Q: What does r2SCAN meta-GGA give for LaRh2Si2 (space group I4/mmm)?
A: The electronic DOS at the Fermi energy is 0.50 per eV per atom.